[r²SCAN, at 300 K with vibrations] Cu3Si in No. 194: mean atomic volume at room temperature (r²SCAN, lattice vibrations included) = 11.84 A^3/atom
[G0W0@HSE06 (with r²SCAN's spin-orbit coupling added)] Ti2Tl6O7 in No. 12, start: HSE06: spin-orbit-corrected minimum direct gap from HSE06-based G₀W₀ = 2.52 eV, G0W0+SOC offset of the lowest direct gap above the band gap (HSE06 starting point) = 0.03 eV
[DFT-r2SCAN] TiOF in No. 31: density = 3.96 g/cc, ΔE vs. competing phases = 32 meV per atom, cohesive energy per atom = 6.14 eV/atom [experimental value: TiOF (rutile, P42/mnm): density = 4.22 g/cm³ (X-ray density, X-ray cell)]
[DFT-r2SCAN] Pd2Zr4N in No. 227: shear modulus = 62 GPa, Young's modulus E = 165 GPa
[DFT-r2SCAN] MoTi3C3 in No. 63: calculated band gap = 0.00 eV
[DFT-r2SCAN] Li3Pt4Ge in I4/mmm: incompressibility = 151 GPa
[DFT-r2SCAN] HfScPS2 in No. 156, (10-13) slab (remark: may be polar): surface formation energy = 0.69 J m-2
[DFT-r2SCAN] RhHoGe2 in No. 71: ratio of the second-largest to the largest principal plasma energy = 0.47, α_sol (flat surface) = 49 %, daylight transmittance at a film thickness of 10 nm = 27 %, −Re(ε)/Im(ε) at a wavelength of 633 nm = 0.00, spectral reflectance at 633 nm = 46 %, ΔR between polarizations at 633 nm = 15 points
[DFT-PBEsol] L10 NiFe in No. 123: phonon-limited resistivity along the most conductive direction at room temperature = 2.64 μΩ cm, mean current spin polarization ⟨P⟩ (e-ph scattering only) = 75 %, absolute value of the average spin polarisation of the phonon-limited current = 75 %, largest phonon-limited transport spin polarisation along any direction = 77 %
[DFT-r2SCAN] AlBeAgO3 in No. 156: magnetic moment per atom = 0.00 μB/atom
[DFT-HSE06] Sn2Ge3PI in No. 43, temperature: 300: four-phonon contribution to the total scattering rate of heat-carrying phonons at room temperature (HSE06) = 22 %, phonon mean free path at which the normalized cumulative κL reaches 0.5 (BTE with HSE06, T = 300 K) = 5.7 nm
[r²SCAN's bands fitted to HSE06's (with spin-orbit coupling)] HgMgBaSb2 in No. 62, temperature: 600, bands: hse06, carriers: holes, doping: 19: Eg of the adopted band structure in HSE06 with spin-orbit interaction = 0.39 eV
[derived from AMSET without the carriers' screening of phonons (r²SCAN's bands fitted to HSE06's, with spin-orbit coupling), and from the phonons' Boltzmann equation (r²SCAN+rVV10)] RuSbAs in No. 14, temperature: 300: peak n-type ZT at 600 K with the lattice thermal conductivity scaled from 300 K = 0.18
[DFT-r2SCAN] Nb9Zr in No. 83, (211) slab: workfunction = 3.73 eV
[r²SCAN+rVV10] CsSbP2S6 in No. 143, (2-1-12) slab: surface formation energy = 0.22 J m-2
[r²SCAN+D4] NiAs-type TiSe in No. 194, (21-30) slab: workfunction = 3.87 eV
[r²SCAN+rVV10] Bi2Ga2NaKSb6 in No. 31, (001) slab (remark: may be polar): surface formation energy = 0.51 J m-2
[r²SCAN, of the electrons alone, at long wavelengths] Al3Ga2Cu5O10 in No. 166: n_max − n_min = 0.336, index of refraction (n) = 2.310
[r²SCAN+rVV10] RuAsSe in No. 7, (100) slab (remark: may be polar): surface formation energy = 1.21 J m-2
[anisotropic Eliashberg theory in r²SCAN] In3Au2 in No. 194: Tc within anisotropic Migdal-Eliashberg theory at the r2SCAN level = 0.5 K
[DFT-r2SCAN] Hg2SiSe4 in No. 111: incompressibility = 36 GPa
[DFT (LDA)] cubic Laves phase Cr2Ta, (331) slab, no spin: workfunction = 4.38 eV
[r²SCAN+rVV10] Sn3Ag6Ge3Si4P12 in No. 8, (010) slab: surface formation energy = 1.08 J m-2
[r²SCAN+rVV10] Be2PH in No. 166: magnetic moment per atom = 0.00 μB/atom